{"compound": "TiFe4Ga3", "space_group": "Pmmm", "method": "r2SCAN meta-GGA", "perceptual lightness L*": 79, "a*": 1, "CIELAB b*": 5, "C*_ab": 5}
{"compound": "MgAlSi", "space_group": "Pnma", "method": "r2SCAN meta-GGA", "computed energy band gap [eV]": 0.00}